DFT results

CCCHCHCC/Mo(321) adsorption system by RPBE//rev-vdW-DF2 (remark: the same calculation in rev-vdW-DF2 missed its lab check) → formation energy (against CH4(g) and H2(g)) 6.93 eV